formula; symmetry; theory; remark; B0 [GPa]
K5AgO2Se; P4/mmm, No. 123; GGA-PBEsol; -; 26
VIr4Fe3; I4/mmm; r²SCAN; "not the ground state; doubtful"; 244
Ti4CuRh; P4/mmm, No. 123; SevenNet-0 (machine-learned potential); -; 140
BiI2; C2/m, No. 12; PET-OMAD-S+D3(BJ) (machine-learned potential); -; 22